Computed values

At the RPBE level, the (10-14) surface of Ni15O16 [R-3m] shows an adsorption energy of H by RPBE of -0.64 eV, an adsorption energy of O by RPBE of 1.33 eV and an adsorption energy of H less that of O by RPBE of -1.98 eV.
According to r²SCAN+rVV10, Mg3MnTe4 [I-42m, tetragonal] has a net moment of 0.0 μB per atom.
At the r2SCAN level, Ti5Co2Zn4 [I4/mmm] (remark: the magnetic order is undecided) shows a largest atomic moment of 1.40 μB, a magnetisation of 0.00 T, a size of the spin polarisation at Fermi level of 0.00 % and a lead of parallel spins over the best other order of -14 meV per magnetic atom.
At the r²SCAN-L level, CaZrV2O8 [I-4m2, tetragonal] (element: O) shows a mean shielding of ¹⁷O of -350 ppm and a spread of ¹⁷O's shielding between its sites of 2 ppm.